Computed values

Formula & Case & Method & Remark & Result \\
\hline
non-crystalline InGaZnO₄ & O atom (neighbours Ga at 1.80 Å (which has 4 O), Zn at 1.92 Å (4 O), Zn at 1.98 Å (5 O)), melt-quench model no. 8, without defects, 1 eV smearing, energy calibration from the experimental ZnO peak position & r2SCAN with a full core hole & not checked against measurements; a learned potential made the glass & cross section at the 1st of 2 maxima in the O K-edge NEXAFS spectrum 0.84 Mb; O K-edge XAS intensity at the top of peak 2 of 2 (as a cross section) 0.57 Mb \\
a-InGaZnO (In:Ga:Zn = 3:1:2) & O atom (neighbours Ga at 1.91 Å (which has 4 O), In at 2.14 Å (5 O), In at 2.14 Å (5 O); 2.58 Å from the defect) at an O vacancy (charge +2; the missing O was bonded to 3 In; nearest metals In at 2.1 Å, In at 2.2 Å, In at 2.6 Å, In at 2.7 Å and Zn at 3.6 Å), broadening = 1 eV, energy calibrated to expt. ZnO peak & LAK with a full core hole on r2SCAN geometries & not checked against measurements; a learned potential made the glass & cross section at the 1st of 3 maxima in the O K-edge NEXAFS spectrum 1.28 Mb; O K-edge XAS intensity at the top of peak 2 of 3 (as a cross section) 0.69 Mb; O K-edge XAS peak height (absolute cross section, 3rd of 3 peaks) 0.48 Mb \\
a-InGaZnO (In:Ga:Zn = 2:1:2) & O atom (neighbours Zn at 1.91 Å (which has 4 O), In at 2.14 Å (5 O), In at 2.21 Å (6 O), Zn at 2.24 Å (5 O)), melt-quench model no. 2, without defects, 1 eV smearing, energy calibration from the experimental ZnO peak position & r2SCAN with a full core hole & not checked against measurements; a learned potential made the glass & cross section at the 1st of 3 maxima in the O K-edge NEXAFS spectrum 1.07 Mb; O K-edge XAS intensity at the top of peak 2 of 3 (as a cross section) 0.75 Mb; O K-edge XAS peak height (absolute cross section, 3rd of 3 peaks) 0.65 Mb \\
a-InGaZnO (In:Ga:Zn = 1:2:1) & O atom (neighbours Zn at 1.96 Å (which has 4 O), In at 2.10 Å (5 O), Ga at 2.14 Å (5 O), In at 2.16 Å (6 O)), melt-quench model no. 2, without defects, 1 eV smearing, energy calibration from the experimental ZnO peak position & LAK with a full core hole on r2SCAN geometries & not checked against measurements; a learned potential made the glass & cross section at the 1st of 2 maxima in the O K-edge NEXAFS spectrum 0.99 Mb; O K-edge XAS intensity at the top of peak 2 of 2 (as a cross section) 0.82 Mb \\
a-InGaZnO (In:Ga:Zn = 1:1:4) & O atom (neighbours Ga at 1.85 Å (which has 4 O), Zn at 1.99 Å (4 O), Zn at 2.06 Å (4 O), Zn at 2.40 Å (4 O); 2.82 Å from the defect) at an O vacancy (charge 0; the missing O was bonded to 2 Ga and 1 Zn; nearest metals Ga at 1.4 Å, Ga at 1.6 Å, Zn at 1.7 Å, Ga at 3.1 Å and Ga at 3.5 Å), broadening = 1 eV, energy calibrated to expt. ZnO peak & LAK with a full core hole on r2SCAN geometries & not checked against measurements; a learned potential made the glass & cross section at the 1st of 4 maxima in the O K-edge NEXAFS spectrum 1.09 Mb; O K-edge XAS intensity at the top of peak 2 of 4 (as a cross section) 0.92 Mb; O K-edge XAS peak height (absolute cross section, 3rd of 4 peaks) 0.46 Mb; cross section at the 4th of 4 maxima in the O K-edge XANES 0.44 Mb \\
amorphous In-Ga oxide (In:Ga = 3:1) & O atom (neighbours In at 2.11 Å (which has 6 O), In at 2.12 Å (5 O), In at 2.25 Å (5 O), In at 2.26 Å (6 O)), defect-free, quenched sample 1, 1 eV broadening, energy scale calibrated to ZnO's measured peak & r2SCAN with half a core hole & not checked against measurements; a learned potential made the glass & cross section at the 1st of 4 maxima in the O K-edge NEXAFS spectrum 1.33 Mb; O K-edge XAS intensity at the top of peak 2 of 4 (as a cross section) 0.71 Mb; O K-edge XAS peak height (absolute cross section, 3rd of 4 peaks) 0.80 Mb; cross section at the 4th of 4 maxima in the O K-edge XANES 0.42 Mb \\
a-InGaZnO (In:Ga:Zn = 5:1:3) & O atom (neighbours Ga at 1.81 Å (which has 4 O), Zn at 1.92 Å (4 O), In at 2.11 Å (5 O); 2.8 Å from the defect) at an O vacancy (charge 0; the missing O was bonded to 2 In, 1 Ga and 1 Zn; nearest metals Ga at 1.8 Å, In at 2.1 Å, In at 2.1 Å, Zn at 2.5 Å and Ga at 3.5 Å), broadening = 1 eV, energy calibrated to expt. ZnO peak & LAK with a full core hole on r2SCAN geometries & not checked against measurements; a learned potential made the glass & cross section at the 1st of 3 maxima in the O K-edge NEXAFS spectrum 0.64 Mb; O K-edge XAS intensity at the top of peak 2 of 3 (as a cross section) 0.69 Mb; O K-edge XAS peak height (absolute cross section, 3rd of 3 peaks) 1.04 Mb \\
a-InGaZnO (In:Ga:Zn = 3:1:1) & O atom (neighbours In at 2.09 Å (which has 5 O), In at 2.17 Å (5 O), In at 2.19 Å (5 O); 2.44 Å from the defect) at an O vacancy (charge +2; the missing O was bonded to 4 In; nearest metals In at 2.3 Å, In at 2.4 Å, In at 2.5 Å, In at 2.6 Å and In at 3.6 Å), broadening = 1 eV, energy calibrated to expt. ZnO peak & r2SCAN with a full core hole & not checked against measurements; a learned potential made the glass & cross section at the 1st of 3 maxima in the O K-edge NEXAFS spectrum 0.93 Mb; O K-edge XAS intensity at the top of peak 2 of 3 (as a cross section) 0.96 Mb; O K-edge XAS peak height (absolute cross section, 3rd of 3 peaks) 0.39 Mb \\
a-InGaZnO (In:Ga:Zn = 2:2:1) & O atom (neighbours Ga at 1.81 Å (which has 4 O), In at 2.01 Å (5 O), Zn at 2.07 Å (4 O)), melt-quench model no. 4, without defects, 1 eV smearing, energy calibration from the experimental ZnO peak position & r2SCAN with half a core hole & not checked against measurements; a learned potential made the glass & cross section at the 1st of 2 maxima in the O K-edge NEXAFS spectrum 0.96 Mb; O K-edge XAS intensity at the top of peak 2 of 2 (as a cross section) 0.91 Mb \\
a-InGaZnO (In:Ga:Zn = 4:2:3) & O atom (neighbours Zn at 2.02 Å (which has 5 O), In at 2.09 Å (4 O), In at 2.32 Å (5 O), In at 2.33 Å (5 O); 2.53 Å from the defect) at an O vacancy (charge +2; the missing O was bonded to 1 In, 1 Ga and 1 Zn; nearest metals Zn at 2.1 Å, Ga at 2.4 Å, In at 2.5 Å, In at 3.0 Å and Zn at 3.0 Å), broadening = 1 eV, energy calibrated to expt. ZnO peak & r2SCAN with a full core hole & not checked against measurements; a learned potential made the glass & cross section at the 1st of 4 maxima in the O K-edge NEXAFS spectrum 0.98 Mb; O K-edge XAS intensity at the top of peak 2 of 4 (as a cross section) 0.65 Mb; O K-edge XAS peak height (absolute cross section, 3rd of 4 peaks) 0.50 Mb; cross section at the 4th of 4 maxima in the O K-edge XANES 0.47 Mb \\
a-InGaZnO (In:Ga:Zn = 1:3:2) & O atom (neighbours Ga at 1.83 Å (which has 4 O), Ga at 1.84 Å (4 O)), melt-quench model no. 3, without defects, 1 eV smearing, energy calibration from the experimental ZnO peak position & r2SCAN with a full core hole & not checked against measurements; a learned potential made the glass & cross section at the 1st of 3 maxima in the O K-edge NEXAFS spectrum 0.89 Mb; O K-edge XAS intensity at the top of peak 2 of 3 (as a cross section) 0.97 Mb; O K-edge XAS peak height (absolute cross section, 3rd of 3 peaks) 0.73 Mb \\
a-InGaZnO (In:Ga:Zn = 10:1:1) & O atom (neighbours In at 2.16 Å (which has 5 O), In at 2.16 Å (6 O), In at 2.19 Å (5 O), In at 2.29 Å (5 O)), melt-quench model no. 3, without defects, 1 eV smearing, energy calibration from the experimental ZnO peak position & LAK with a full core hole on r2SCAN geometries & not checked against measurements; a learned potential made the glass & cross section at the 1st of 2 maxima in the O K-edge NEXAFS spectrum 0.85 Mb; O K-edge XAS intensity at the top of peak 2 of 2 (as a cross section) 1.03 Mb \\
amorphous indium gallium oxide with an atomic In:Ga ratio of 1:1 & O atom (neighbours Ga at 1.89 Å (which has 4 O), In at 2.05 Å (4 O), In at 2.10 Å (5 O); 2.53 Å from the defect) at an O vacancy (charge +2; the missing O was bonded to 3 In and 1 Ga; nearest metals In at 2.2 Å, Ga at 2.3 Å, In at 2.5 Å, In at 2.6 Å and Ga at 3.8 Å), broadening = 1 eV, energy calibrated to expt. ZnO peak & LAK with a full core hole on r2SCAN geometries & not checked against measurements; a learned potential made the glass & cross section at the 1st of 4 maxima in the O K-edge NEXAFS spectrum 0.85 Mb; O K-edge XAS intensity at the top of peak 2 of 4 (as a cross section) 0.93 Mb; O K-edge XAS peak height (absolute cross section, 3rd of 4 peaks) 0.87 Mb; cross section at the 4th of 4 maxima in the O K-edge XANES 0.34 Mb \\
amorphous In-Ga-Zn oxide (In:Ga:Zn = 2:1:1) & O atom (neighbours Ga at 2.01 Å (which has 5 O), In at 2.03 Å (4 O), In at 2.27 Å (5 O), In at 2.27 Å (5 O); 2.59 Å from the defect) at an O vacancy (charge 0; the missing O was bonded to 4 In; nearest metals In at 1.7 Å, In at 1.9 Å, In at 2.4 Å, In at 2.7 Å and In at 3.6 Å), 1 eV broadening, energy scale calibrated to ZnO's measured peak & r2SCAN with a full core hole & not checked against measurements; a learned potential made the glass & cross section at the 1st of 3 maxima in the O K-edge NEXAFS spectrum 0.79 Mb; O K-edge XAS intensity at the top of peak 2 of 3 (as a cross section) 0.97 Mb; O K-edge XAS peak height (absolute cross section, 3rd of 3 peaks) 0.73 Mb \\
amorphous indium zinc oxide with an atomic In:Zn ratio of 1:1 & O atom (of a hydroxyl; neighbours Zn at 1.97 Å (which has 4 O), Zn at 2.06 Å (4 O), Zn at 2.46 Å (5 O); H at 1.024 Å; 1.02 Å from the defect) at interstitial H (charge +1; as a hydroxyl; nearest metals Zn at 2.2 Å, Zn at 2.3 Å, In at 2.4 Å, Zn at 2.8 Å and In at 2.9 Å), broadening = 1 eV, energy calibrated to expt. ZnO peak & LAK with a full core hole on r2SCAN geometries & not checked against measurements; a learned potential made the glass & cross section at the 1st of 4 maxima in the O K-edge NEXAFS spectrum 0.81 Mb; O K-edge XAS intensity at the top of peak 2 of 4 (as a cross section) 0.83 Mb; O K-edge XAS peak height (absolute cross section, 3rd of 4 peaks) 1.51 Mb; cross section at the 4th of 4 maxima in the O K-edge XANES 0.36 Mb \\
a-InGaZnO (In:Ga:Zn = 5:1:6) & O atom (neighbours Ga at 1.91 Å (which has 5 O), Zn at 1.94 Å (4 O), In at 2.08 Å (5 O)), melt-quench model no. 2, without defects, 1 eV smearing, energy calibration from the experimental ZnO peak position & LAK with a full core hole on r2SCAN geometries & not checked against measurements; a learned potential made the glass & cross section at the 1st of 3 maxima in the O K-edge NEXAFS spectrum 0.85 Mb; O K-edge XAS intensity at the top of peak 2 of 3 (as a cross section) 0.78 Mb; O K-edge XAS peak height (absolute cross section, 3rd of 3 peaks) 0.36 Mb \\
non-crystalline Ga₂O₃ & O atom (neighbours Ga at 1.87 Å (which has 4 O), Ga at 1.89 Å (4 O), Ga at 1.90 Å (5 O); 2.65 Å from the defect) at an O vacancy (charge 0; the missing O was bonded to 3 Ga; nearest metals Ga at 1.5 Å, Ga at 1.6 Å, Ga at 2.5 Å, Ga at 3.3 Å and Ga at 3.3 Å), broadening = 1 eV, energy calibrated to expt. ZnO peak & LAK with a full core hole on r2SCAN geometries & not checked against measurements; a learned potential made the glass & cross section at the 1st of 4 maxima in the O K-edge NEXAFS spectrum 1.57 Mb; O K-edge XAS intensity at the top of peak 2 of 4 (as a cross section) 0.70 Mb; O K-edge XAS peak height (absolute cross section, 3rd of 4 peaks) 0.65 Mb; cross section at the 4th of 4 maxima in the O K-edge XANES 0.37 Mb \\
amorphous In-Ga-Zn oxide (In:Ga:Zn = 1:1:2) & O atom (neighbours Ga at 1.86 Å (which has 4 O), Zn at 1.97 Å (4 O), In at 2.04 Å (5 O); 3.13 Å from the defect) at an O vacancy (charge 0; the missing O was bonded to 1 In and 2 Ga; nearest metals Ga at 1.5 Å, Ga at 1.6 Å, In at 2.3 Å, Zn at 3.1 Å and Ga at 3.4 Å), 1 eV broadening, energy scale calibrated to ZnO's measured peak & r2SCAN with a full core hole & not checked against measurements; a learned potential made the glass & cross section at the 1st of 2 maxima in the O K-edge NEXAFS spectrum 1.00 Mb; O K-edge XAS intensity at the top of peak 2 of 2 (as a cross section) 0.49 Mb \\
amorphous indium zinc oxide with an atomic In:Zn ratio of 1:3 & O atom (neighbours Zn at 1.98 Å (which has 4 O), In at 2.06 Å (5 O), Zn at 2.07 Å (4 O), In at 2.17 Å (5 O); 3.47 Å from the defect) at an O vacancy (charge +2; the missing O was bonded to 1 In and 3 Zn; nearest metals Zn at 1.7 Å, In at 2.0 Å, Zn at 2.6 Å, Zn at 3.1 Å and Zn at 3.2 Å), broadening = 1 eV, energy calibrated to expt. ZnO peak & r2SCAN with half a core hole & not checked against measurements; a learned potential made the glass & cross section at the 1st of 4 maxima in the O K-edge NEXAFS spectrum 0.85 Mb; O K-edge XAS intensity at the top of peak 2 of 4 (as a cross section) 1.13 Mb; O K-edge XAS peak height (absolute cross section, 3rd of 4 peaks) 0.55 Mb; cross section at the 4th of 4 maxima in the O K-edge XANES 0.54 Mb \\
non-crystalline In₂O₃ & O atom (neighbours In at 2.09 Å (which has 6 O), In at 2.14 Å (5 O), In at 2.17 Å (6 O), In at 2.20 Å (5 O); 3.01 Å from the defect) at an O vacancy (charge 0; the missing O was bonded to 4 In; nearest metals In at 1.6 Å, In at 1.8 Å, In at 2.2 Å, In at 2.5 Å and In at 3.6 Å), broadening = 1 eV, energy calibrated to expt. ZnO peak & LAK with a full core hole on r2SCAN geometries & not checked against measurements; a learned potential made the glass & cross section at the 1st of 3 maxima in the O K-edge NEXAFS spectrum 0.74 Mb; O K-edge XAS intensity at the top of peak 2 of 3 (as a cross section) 0.92 Mb; O K-edge XAS peak height (absolute cross section, 3rd of 3 peaks) 0.33 Mb \\